Calculations on a slab model of the orthorhombic Pca21 Hf$_{0.5}$Zr$_{0.5}$O$_2$ (111) surface (free-standing, 8 cation layers) (spontaneous polarization along c, Hf/Zr/Hf/Zr plane sequence, 4 H$_2$O/45 Å² adsorbed on each face, 1 H⁺/45 Å² shifted from the + face to the − face) with r²SCAN+rVV10 (remark: not checked against measurements) yield a mean bond length in cation layer 1 (counted from the polarization's positive face) of 2.161 Å, a mean bond length in cation layer 2 (counted from the polarization's positive face) of 2.142 Å, a mean bond length in cation layer 3 (counted from the polarization's positive face) of 2.140 Å, a mean bond length in cation layer 4 (counted from the polarization's positive face) of 2.140 Å, a mean bond length in cation layer 5 (counted from the polarization's positive face) of 2.140 Å and a mean bond length in cation layer 6 (counted from the polarization's positive face) of 2.140 Å.
With r²SCAN, we obtain for an In atom (neighbours O at 2.00, 2.06, 2.08 and 2.12 Å; nearest metal Ga at 3.15 Å; 2.1 Å from the defect) at an O vacancy (charge +2; the missing O was bonded to 3 In and 1 Zn; nearest metals In at 2.1 Å, Zn at 2.1 Å, In at 2.3 Å, In at 2.7 Å and In at 3.3 Å) in amorphous oxide with a metal composition of In:Ga:Zn = 2:1:2 (remark: such values missed their lab check, which had only other elements; a learned potential made the glass) a quadrupole coupling C_Q of ¹¹⁵In of -295 MHz and a field-gradient asymmetry η of 0.77.
Calculations on the SiH$_2$F-GeH$_3$ + HO$_2$⁻ reaction in aqueous solution (Si–Ge bond oxidation, SiGe cluster model) (1 M etchant, +3 explicit H2O, multi-step oxidation) with ωB97M-V/C-PCM//B3LYP-D4 (remark: this method missed its lab check; the change with temperature is unreliable; another path, with a much lower barrier, may be taken instead; ωB97M-V's barriers for Ge and SiGe are far above those from measured etch rates) yield a log10 of the Eyring rate per bond in s⁻¹ (80 °C, 1 mol/L of etchant) of 6.9.
With transition-state theory on r²SCAN+rVV10, we obtain for the reaction Cl* + SiH4 → H* + SiH3Cl on Si$_{0.5}$Ge$_{0.5}$(100)-(2×1) slab with one Cl adsorbed on each atom of the surface dimers (1.22 nm² slab cell, gas phase at 10 Pa) (remark: this method missed its lab check on sticking probabilities; one random arrangement of the alloy) a Arrhenius activation energy of the reaction from the adsorbed state (250 °C) of 1.30 eV, a log10 of the prefactor of the reaction from the adsorbed state in s⁻¹ (250 °C) of 10.6, a log10 of the rate constant of the reaction from the adsorbed state in s⁻¹ (250 °C) of -2.0, a log10 of the reverse rate constant in s⁻¹ (250 °C) of -0.6 and a log10 of the reaction probability per collision (250 °C) of -14.8.
Calculations on tetragonal Na$_2$Ca$_2$Ta$_3$O$_{10}$ in I4/mmm, No. 139 (crystal structure from r2SCAN) with r²SCAN yield a ballistic conductance per area (across the (001) plane) of 0.00127 ×10¹⁵ S/m², a ballistic conductance per area (across the (100) plane) of 0.189 ×10¹⁵ S/m², a ballistic conductance per area (across the (110) plane) of 0.193 ×10¹⁵ S/m², a ballistic conductance per area (across the (101) plane) of 0.187 ×10¹⁵ S/m² and a ballistic conductance per area (across the (111) plane) of 0.192 ×10¹⁵ S/m².
Calculations on free-standing Al$_2$O$_3$(001) (θ parent phase, C2/m, thickness of 6 cation layers) (indexing cell 11.8 × 2.9 × 5.6 Å, surface cell 2×1, H$_2$O coverage per face: 3 per 34 Å²) with r²SCAN+rVV10 (remark: not checked against measurements) yield a surface stress along the cell's 5.81 Å edge (positive if tensile) of -0.68 N/m, a surface stress perpendicular to the cell's 5.81 Å edge (positive if tensile) of -0.25 N/m and a magnitude of the shear surface stress along the cell's 5.81 Å edge of 0.27 N/m.
Calculations on HNEtMe adsorbed on Ru(0001), with a quarter layer of O in hcp hollows (2×2) (not dissociated, surface concentration 0.99E14 cm-2) with r²SCAN+rVV10 yield a deformation energy of the surface of 0.09 eV, a deformation energy of the adsorbate of 0.15 eV, an interaction energy of the deformed adsorbate and surface of -1.90 eV and a nonlocal dispersion term of the adsorption energy of -0.48 eV.
Calculations on the gas-phase reaction WCp2H2 + HF → WCp2HF + H2 with transition-state theory on PBE0-D3(BJ) (remark: not checked against measurements; the barrier from the reactants' complex may be much higher) yield a log10 of the rate per molecule in s⁻¹ under 100 Pa of the co-reactant (200 °C) of -15.4, a log10 of the rate per molecule in s⁻¹ under 100 Pa of the co-reactant (300 °C) of -12.1 and a log10 of the rate per molecule in s⁻¹ under 100 Pa of the co-reactant (400 °C) of -9.8.